[r²SCAN+rVV10] HBr adsorbed on bare Ge(111), with adatoms and rest atoms (2×2), coverage 0.60 per nm², intact (remark: at best metastable, as a reacted form is lower in r2SCAN+rVV10): min. d(H–Ge), adsorbate H to surface Ge = 2.16 Å, largest Br-H bond length change upon adsorption = 0.083 Å